r2SCAN gives Ti2O3 (Fddd) (no spin) an E_f of -3.1 eV atom⁻¹. Experimentally, Ti2O3 (β, R-3c) has a formation enthalpy of -1520.9 kJ/mol (298 K).
r²SCAN+rVV10 gives Ca5Sb3 (P63/mcm) an E_f of -1.2 eV atom⁻¹.
r²SCAN+rVV10 gives Fe3Ir8 (C2/m) an E_f of -0.1 eV atom⁻¹.
r2SCAN gives La3GdO (#221) an E_f of -1.2 eV atom⁻¹.